Calculated properties

## tetragonal MoCrGaO6 (P42nm, tetragonal)
r²SCAN+U results
electrons per atom (filled shells, Ga 4s): 0.5
band centre from the valence band top (filled shells, Ga 4s): -6.72 eV
electrons per atom (filled shells, Ga 4p): 0.7
band centre from the valence band top (filled shells, Ga 4p): -4.90 eV
electrons per atom (filled shells, Cr 3d): 4.0
band centre from the valence band top (filled shells, Cr 3d): -2.16 eV

## monoclinic Cs2PF8 (C2/m, monoclinic)
DFT-r2SCAN results
electrons per atom (filled shells, Cs 5p): 6.0
band centre from the valence band top (filled shells, Cs 5p): -4.76 eV
electrons per atom (filled shells, P 3p): 0.8
band centre from the valence band top (filled shells, P 3p): -6.55 eV
electrons per atom (filled shells, F 2p): 5.5
band centre from the valence band top (filled shells, F 2p): -2.74 eV

## Au (Im-3m)
DFT-r2SCAN results
electrons per atom (filled shells, Au 5d): 9.8
band centre from the Fermi level (filled shells, Au 5d): -4.27 eV

## Ba2AsBr (R-3m)
r²SCAN+rVV10 results
electrons per atom (filled shells, Br 4p): 5.8
band centre from the valence band top (filled shells, Br 4p): -4.19 eV

## tetragonal CdRh2La2 (P4/mbm, tetragonal)
DFT-r2SCAN results
electrons per atom (filled shells, Cd 4d): 9.9
band centre from the Fermi level (filled shells, Cd 4d): -8.89 eV

## Zr2CuAs (P21/m)
DFT-r2SCAN results
electrons per atom (filled shells, Zr 4d): 3.2
band centre from the Fermi level (filled shells, Zr 4d): -1.91 eV
electrons per atom (filled shells, Cu 3d): 9.6
band centre from the Fermi level (filled shells, Cu 3d): -3.59 eV
electrons per atom (filled shells, As 4s): 1.5
band centre from the Fermi level (filled shells, As 4s): -12.08 eV

## SrRhAtO6 (P312)
DFT-r2SCAN results
electrons per atom (filled shells, Rh 4d): 7.0
band centre from the valence band top (filled shells, Rh 4d): -2.87 eV
electrons per atom (filled shells, At 6p): 1.7
band centre from the valence band top (filled shells, At 6p): -6.36 eV
electrons per atom (filled shells, O 2p): 4.9
band centre from the valence band top (filled shells, O 2p): -3.27 eV

## Cu2HfGa (Fm-3m)
DFT-r2SCAN results
electrons per atom (filled shells, Ga 4p): 2.8
band centre from the Fermi level (filled shells, Ga 4p): -3.89 eV

## monoclinic Y8As4Se3 (C2/m, monoclinic)
r²SCAN+rVV10 results
electrons per atom (filled shells, Y 4d): 2.1
electrons per atom (filled shells, As 4s): 1.5
band centre from the Fermi level (filled shells, As 4s): -11.30 eV
electrons per atom (filled shells, As 4p): 3.9
band centre from the Fermi level (filled shells, As 4p): -3.20 eV
electrons per atom (filled shells, Se 4p): 4.6

## C10H11ClN3O4P (P-1)
r²SCAN+rVV10 results
electrons per atom (filled shells, C 2p): 2.8
band centre from the valence band top (filled shells, C 2p): -5.25 eV
electrons per atom (filled shells, H 1s): 0.6
band centre from the valence band top (filled shells, H 1s): -5.71 eV
electrons per atom (filled shells, P 3p): 1.2
band centre from the valence band top (filled shells, P 3p): -6.47 eV

## orthorhombic Bi2La (Cmmm, orthorhombic)
r²SCAN+rVV10 results
electrons per atom (filled shells, La 5d): 2.1
electrons per atom (filled shells, La 4f): 0.2
band centre from the Fermi level (filled shells, La 4f): -1.37 eV
electrons per atom (filled shells, Bi 6s): 1.7
band centre from the Fermi level (filled shells, Bi 6s): -11.01 eV
electrons per atom (filled shells, Bi 6p): 3.3

## Pt2GaSi (Pmmn)
DFT-r2SCAN results
electrons per atom (filled shells, Si 3p): 2.6
band centre from the Fermi level (filled shells, Si 3p): -4.83 eV

## tetragonal Mn2Ta3 (P4/mmm, tetragonal)
DFT-r2SCAN results
electrons per atom (filled shells, Ta 5d): 4.0
band centre from the Fermi level (filled shells, Ta 5d): -2.61 eV
electrons per atom (filled shells, Mn 3d): 6.0
band centre from the Fermi level (filled shells, Mn 3d): -1.92 eV

## orthorhombic AlGaNb (Cmcm, orthorhombic)
DFT-r2SCAN results
electrons per atom (filled shells, Al 3p): 2.1
band centre from the Fermi level (filled shells, Al 3p): -3.41 eV

## tetragonal GaCuNb2 (P4/mmm, tetragonal)
DFT-r2SCAN results
electrons per atom (filled shells, Nb 4d): 4.4
band centre from the Fermi level (filled shells, Nb 4d): -2.21 eV
electrons per atom (filled shells, Cu 3d): 9.6
band centre from the Fermi level (filled shells, Cu 3d): -3.32 eV
electrons per atom (filled shells, Ga 4s): 1.1
band centre from the Fermi level (filled shells, Ga 4s): -7.32 eV

## Sr2ZnMoO6 (P21/c)
DFT-r2SCAN results
electrons per atom (filled shells, Zn 3d): 9.9
band centre from the valence band top (filled shells, Zn 3d): -4.16 eV
electrons per atom (filled shells, Mo 4d): 3.4
band centre from the valence band top (filled shells, Mo 4d): -4.36 eV
electrons per atom (filled shells, O 2p): 5.1
band centre from the valence band top (filled shells, O 2p): -2.23 eV